First-principles data

arsenic triselenide (C2/m), silicon incorporated on the selenium sublattice, 4i site, CN = 3 (As), mean d = 2.64 Å by r2SCAN+rVV10 => distance from the Si atom to its nearest neighbour, Se (charge 0) 2.36 Å, displacement of the Si atom from the lattice site (charge 0) 0.85 Å, distance from the Si atom to its nearest neighbour, As (charge -2) 2.44 Å, displacement of the Si atom from the lattice site (charge -2) 0.20 Å